DFT results

HSE06 predicts that the Sn$_\text{Si}$–N$_\text{i}$ pair in elemental silicon (lowest-energy structure taken separately for each charge) (remark: a charge isn't stable at this strain) has a change in defect formation energy at +2% biaxial strain in the (001) plane, most favorable orientation, charge state -1, Fermi level at the VBM of -572 meV. HSE06 predicts that the Al$_\text{C}$–B$_\text{C}$ pair in cubic diamond (carbon) (lowest-energy structure taken separately for each charge) (remark: a charge isn't stable at this strain) has a change in defect formation energy at +2% biaxial strain in the (001) plane, most favorable orientation, charge state +1, Fermi level at the VBM of -947 meV, a strain-induced shift in formation energy for the lowest-energy defect orientation, uniaxial stress along [110], -1% strain, q = +1, E$_F$ = E$_{VBM}$ of 257 meV and a strain-induced shift in formation energy for the lowest-energy defect orientation, uniaxial stress along [110], +1% strain, q = +1, E$_F$ = E$_{VBM}$ of -293 meV. HSE06 gives the C$_\text{O}$–H$_\text{i}$ pair in bixbyite indium sesquioxide [Ia$\bar{3}$] (lowest-energy structure taken separately for each charge) (remark: a charge isn't stable at this strain; not checked against measurements) a change in defect formation energy at +2% biaxial strain in the (001) plane, most favorable orientation, charge state -1, Fermi level at the VBM of -252 meV.